Computed values

* a free-standing (112) film of 8 cation layers cut from tetragonal (P42/nmc) Hf0.5Zr0.5O2, indexed on a 3.6 × 3.6 × 5.2 Å cell, Hf and Zr in alternate planes, with 5 H2O taken up on each face per 37 Å² cell: one-shot HSE06 on r²SCAN+rVV10 orbitals and geometries (remark: not checked against measurements; the film left that phase as it relaxed, and what it became depends on the search; some molecules are loosely bound and turn easily; sensitive to the arrangement of H; the k-mesh can miss a band edge) IP (average of both sides) 6.56 eV, depth of the conduction band minimum below the vacuum level, averaged over both faces 0.60 eV, calculated energy gap (counting any surface states) 5.95 eV